Calculations on monoclinic KAgV<sub>2</sub>O<sub>6</sub> [C2/c] with r2SCAN+U yield a density of 3.81 g/cm³ and an energy above competing phases of -8 meV/atom.
Calculations on cubic CsPb<sub>6</sub> [Fm-3] with GGA-PBE yield a volume of 53.3 Å³/atom.
Calculations on MgTa2O4 [Pmma] (no spin) with r²SCAN yield a volume of 11.0 Å³/atom.
With r²SCAN, we obtain for monoclinic Pb<sub>2</sub>CuFeO<sub>4</sub> [C2/c] a density of 8.51 g/cm³, an energy above competing phases of 51 meV/atom and a cohesive energy of 4.39 eV/atom.